the study of doping limits (r2SCAN, against HSE06's band edges) run on CuZn2AlSe4 (space group I-42m) finished: n-type doping limit below the conduction-band bottom = 0.88 eV, p-type doping limit above the valence-band top = 0.30 eV, lower doping limit = 0.30 eV
the study of doping limits (r2SCAN, against HSE06's band edges) run on CuSbS (space group Pnma, no. 62) finished: n-type doping limit below the conduction-band bottom = -0.05 eV, p-type doping limit above the valence-band top = -0.81 eV, lower doping limit = -0.81 eV
the study of doping limits (r2SCAN, against HSE06's band edges) run on RbYZnTe3 (space group Cmcm, no. 63) finished: n-type doping limit below the conduction-band bottom = 0.38 eV
the study of doping limits (r2SCAN, against HSE06's band edges) run on ZnGaAlS4 (space group I-4) finished: n-type doping limit below the conduction-band bottom = 1.12 eV, p-type doping limit above the valence-band top = 1.22 eV, higher doping limit = 1.22 eV